Formula, Symmetry, System, Method, Remark, Result
Mg3Pd6Ag2Au intermetallic, "C2/m, no. 12", "biaxial ε∥ = +1.6%, (001) plane", r²SCAN, -, volume 16.1 Å³ per atom
Sb2Se2ICl, "C2/m, no. 12", -, r²SCAN+rVV10, -, volume 30.6 Å³ per atom
Ta2Ru intermetallic, "I4/mcm, no. 140", -, PET-OMat-S (machine-learned potential), -, volume 17.4 Å³ per atom
Cu2HfSe3 (copper hafnium selenide), "P2_1/m, no. 11", -, optB88-vdW, doubtful: the result may owe much to the strain of another method's geometry, theoretical band gap 0.44 eV
W3Rh2Pt intermetallic, "P3m1, no. 156", -, PBEsol, -, "density of states within about 0.2 eV of the Fermi level 0.915 states/eV per atom; Drude plasma energy (mean over directions) 5.584 eV; Drude plasma energy (in the basal plane) 6.422 eV; Drude plasma energy (along c) 3.326 eV; resistivity times mean free path, ρλ (mean over directions) 7.544 10⁻¹⁶ Ω m²; resistivity times mean free path, ρλ (in the basal plane) 5.902 10⁻¹⁶ Ω m²"
NiSnF6 (nickel tin fluoride), "R-3, no. 148", "-3% [0001] uniaxial strain, lateral dimensions fixed", HSE06, -, theoretical band gap 5.37 eV
Cd4Se3Te, "R3m, no. 160", -, Stillinger-Weber (force field), -, lowest optical phonon at the zone centre (negative if imaginary) 43.50 cm⁻¹
Ba2TiSnO6 (barium titanium tin oxide), "Fm-3m, no. 225", under an applied pressure of 1.5 GPa, PBEsol, -, theoretical smallest direct gap 3.115 eV